At the DFT-PBEsol level, Ra4As3PH4 [No. 160] shows a ΔH_f of -0.7 eV per atom.